First-principles data

Ga19P7Se13 (Cm) by r²SCAN+rVV10 → energy above competing phases 29 meV/atom
Al4Ga2PtNa (No. 123) by r2SCAN → energy above competing phases 0 meV/atom, states at Fermi level 0.29 per eV per atom
InGeAsS (No. 186) by r²SCAN+rVV10 → energy above competing phases 49 meV/atom
NbHgS2 (No. 194) by rev-vdW-DF2 (remark: with spin-orbit coupling) → energy above competing phases 33 meV/atom
PdCa3O4 (No. 64) by r²SCAN+rVV10 → energy above competing phases 62 meV/atom
RhLi4H4 (No. 87) by r2SCAN → energy above competing phases -14 meV/atom, states at Fermi level 0.13 per eV per atom
TaScO4 (No. 65) by r2SCAN → energy above competing phases 52 meV/atom
Pt10Bi7O24 (No. 1) by r2SCAN → energy above competing phases 47 meV/atom
CsCuS2 (Cmcm) by r2SCAN → energy above competing phases 51 meV/atom
Mg11HgAs8 (C2) by r²SCAN+rVV10 → energy above competing phases 28 meV/atom
Sn2AsTe (R-3m) by r2SCAN → energy above competing phases 52 meV/atom, states at Fermi level 0.56 per eV per atom
In3Mg2LiNa2 (No. 115) by r2SCAN → energy above competing phases 60 meV/atom, states at Fermi level 0.18 per eV per atom
MgGe2B12 (Pnma) by r²SCAN+rVV10 → energy above competing phases 0 meV/atom
GaCo8Fe4Mn3 (No. 221) by r2SCAN → energy above competing phases 7 meV/atom, cohesive energy 4.53 eV/atom, states at Fermi level 0.32 per eV per atom
Mg8Ru5Os3B32 (Pm) by r²SCAN+rVV10 → energy above competing phases 48 meV/atom, cohesive energy 5.94 eV/atom, states at Fermi level 0.26 per eV per atom
Sc4CaB4ON2 (No. 156) by r2SCAN → energy above competing phases 50 meV/atom, states at Fermi level 0.14 per eV per atom
Rh3PbBiS2 (R-3m) by r2SCAN (remark: with spin-orbit coupling) → energy above competing phases 43 meV/atom
TaCdBa2O6 (No. 225) by r2SCAN → energy above competing phases 80 meV/atom, states at Fermi level 0.51 per eV per atom
RuAsSe (No. 2) by r²SCAN+rVV10 → energy above competing phases 29 meV/atom
Ac2Po3S2 (No. 63) by r2SCAN (remark: with spin-orbit coupling) → energy above competing phases 78 meV/atom
orthorhombic ZrPbO3 by r²SCANh (remark: with spin-orbit coupling) → energy above competing phases 55 meV/atom
Ir2TiMg (No. 225) by r2SCAN → energy above competing phases -80 meV/atom
Fe8K2CsTe8 (No. 8) by r2SCAN (remark: with spin-orbit coupling) → energy above competing phases 51 meV/atom
TlAu2Sb (No. 26) by r2SCAN (remark: with spin-orbit coupling) → energy above competing phases 37 meV/atom
IrLi2 (No. 191) by r2SCAN → energy above competing phases 45 meV/atom, states at Fermi level 0.19 per eV per atom
Ir2PtSrO6 (No. 65) by r2SCAN → energy above competing phases 33 meV/atom, states at Fermi level 0.53 per eV per atom
CsSnSb (P63mc) by r²SCAN+rVV10 → energy above competing phases -10 meV/atom
Nb3Ta10TiC7 (No. 143) by r2SCAN → energy above competing phases 6 meV/atom
SnCaTe2 (No. 15) by r²SCAN+rVV10 → energy above competing phases 32 meV/atom
AuRa2As (No. 225) by r²SCAN+rVV10 → energy above competing phases 5 meV/atom
PoSe3 (No. 10) by optB86b-vdW (remark: with spin-orbit coupling) → energy above competing phases 74 meV/atom
NiTiSb (No. 186) by r²SCAN+rVV10 → energy above competing phases 60 meV/atom, states at Fermi level 0.42 per eV per atom